Calculated properties

TiO2 (Pbcn); r²SCAN; density: 4.29 g/cm³; energy above competing phases: 16 meV/atom; cohesive energy: 6.77 eV/atom [measured: TiO2 (phase not stated): cohesive energy = 6.45 eV per atom (heats of formation); TiO2 (tetragonal 4/mmm): density = 4250 kg/m³ (single crystal)]
orthorhombic Ca2Rh2Al intermetallic (Immm); r²SCAN; density: 5.10 g/cm³; energy above competing phases: 4 meV/atom; cohesive energy: 4.40 eV/atom; states at Fermi level: 0.42 per eV per atom
monoclinic ytterbium titanium oxide YbTi8O6 (P2/m); r²SCAN; density: 5.65 g/cm³; energy above competing phases: 51 meV/atom; cohesive energy: 6.09 eV/atom; states at Fermi level: 0.48 per eV per atom
trigonal W(AsO3)(AsO4) (P3); r2SCAN+U; density: 5.00 g/cm³; energy above competing phases: 49 meV/atom
Sr6Rh (Pnma); r2SCAN+D3; density: 3.14 g/cm³; energy above competing phases: -15 meV/atom; states at Fermi level: 0.64 per eV per atom
rhombohedral Ru4Al3 intermetallic (R-3); r²SCAN; density: 8.58 g/cm³; energy above competing phases: 39 meV/atom; cohesive energy: 5.71 eV/atom; states at Fermi level: 0.54 per eV per atom
orthorhombic barium calcium germanide BaCaGe (Pnma); r²SCAN; density: 4.15 g/cm³; energy above competing phases: -37 meV/atom; cohesive energy: 3.38 eV/atom
monoclinic Ba4La8Zn3SnO20 (P2); r2SCAN+U; density: 6.68 g/cm³; energy above competing phases: 61 meV/atom
orthorhombic samarium silver sulfide SmAgS2 (Pnma); r²SCAN; density: 5.59 g/cm³; energy above competing phases: 3 meV/atom
cubic lead beryllium titanium oxide PbBe4TiO7 (F-43m); r²SCAN; density: 5.82 g/cm³; energy above competing phases: 27 meV/atom; cohesive energy: 6.06 eV/atom
rhombohedral lithium calcium ruthenium oxide LiCa3RuO6 (R-3c); r²SCAN; density: 4.11 g/cm³; energy above competing phases: -31 meV/atom; cohesive energy: 5.35 eV/atom
trigonal NiIn3 intermetallic (P-3m1); r²SCAN; density: 7.75 g/cm³; energy above competing phases: 17 meV/atom; cohesive energy: 3.10 eV/atom; states at Fermi level: 0.45 per eV per atom
ZnPd(BO3)2 (P21/c); r2SCAN+rVV10; density: 5.30 g/cm³; energy above competing phases: 45 meV/atom; cohesive energy: 5.36 eV/atom
orthorhombic SrCaBN2Cl (Pnma); r²SCAN; density: 3.07 g/cm³; energy above competing phases: -6 meV/atom; cohesive energy: 5.23 eV/atom
monoclinic CaAlSiBO6 (C2); r²SCAN; density: 3.57 g/cm³; cohesive energy: 6.45 eV/atom
monoclinic BiZn6InSn4O6 (Pm); r2SCAN+rVV10; density: 6.97 g/cm³; energy above competing phases: 138 meV/atom; cohesive energy: 3.55 eV/atom; states at Fermi level: 0.20 per eV per atom